| Crystal | Case | Method | Remark | Ionisation energy [eV] |
|---|---|---|---|---|
| Mo1 S2 Te2 W1 | nanosheet, +2% biaxial strain in its plane | HSE06@PBE | - | 5.22 |
| I1 P1 Zr1 | nanosheet, +3% biaxial strain in its plane | DFT-LDA | doubtful | 6.71 |
| Bi1 Sb1 Se3 | nanosheet, +1.2% biaxial strain in its plane | DFT (PBEsol) | - | 5.60 |
| Bi<sub>2</sub>S<sub>3</sub> (bismuth sulfide) | nanosheet, -1% biaxial strain in its plane | HSE06 hybrid DFT | - | 6.40 |
| GaS (gallium(II) sulfide) | nanosheet, on the lattice of GaSe | HSE06 hybrid DFT | - | 6.59 |
| WMoTe4 | sheet | RPBE | - | 4.70 |
| In2SbAsSe3Te3 | sheet | DFT (PBEsol) | - | 5.42 |
| HfSe2 | sheet | DFT (PBEsol) | - | 5.46 |